Calculated properties

Within r²SCAN, a (100) film of Rb<sub>2</sub>AuCuTe<sub>2</sub> (film thickness ~8 Å, plane indexed on the ordered lattice) (remark: doubtful) is found to have a share of 589 nm light that the free film absorbs of 4.368 %.

Within r²SCAN, a neutral iridium monovacancy in SrIr<sub>4</sub>Zn<sub>8</sub> (space group C2/m) (supercell of 26 atoms) is found to have a density of states within about 0.4 eV of the Fermi level of 0.373 states/eV per atom.

The (100) face of WCr<sub>5</sub> (space group C2/m) (slab thickness = 8.6 Å) was studied in optPBE-vdW, where its work function equals 4.43 eV.

Gallium on the indium site (site 7 of 7) in In<sub>7</sub>P<sub>2</sub>As<sub>4</sub>Sb (space group Cm) (1/21 substitution) was studied in GGA-PBEsol, where its substitution energy equals -0.14 eV.

Within r²SCAN+rVV10, the (110) face of NaBa<sub>2</sub>RuO<sub>6</sub> (space group Fm-3m) (slab thickness = 5.8 Å) is found to have an electron affinity of 4.44 eV.

Within r²SCAN, aluminum on the zinc site in Cd<sub>3</sub>ZnSSe<sub>3</sub> (space group Amm2) (1/4 substitution) is found to have a lattice constant a of 4.214 Å, a lattice constant b of 8.453 Å, a lattice constant c of 12.00 Å, a mean distance from the doped site to its 4 nearest neighbours of 2.440 Å and a change in volume per atom of 1.316 %.

The (010) face of PtSeTe (space group C2/m) (slab thickness = 8.0 Å) was studied in PET-OMat-S (machine-learned potential), where its surface energy equals 0.74 J/m².

The (110) face of Mg<sub>4</sub>Sc<sub>3</sub>Ag (space group P4/mmm) (slab thickness = 4.9 Å) was studied in r²SCAN+SOC, where its density of states within about 0.2 eV of the Fermi level equals 1.259 states/eV per atom.